DFT results

r2SCAN+rVV10 predicts that one H2 molecule in low-density amorphous SiO2 (single-cell bottleneck, center-to-nearest-atom distance 3.24 Å in the pristine glass, closest approach 2.95 Å between H and O) (remark: the glass is a bond-switching model; the top is approximate, as no saddle converged) has a length of the activated jump of 1.3 Å, a largest shift in position of a glass atom from before to after the hop of 0.0 Å, a single-hop migration barrier from the shallower site (coarser settings) of 0.00 eV and a ΔE‡ for that one hop from the deeper to the shallower site (coarser settings) of 0.01 eV.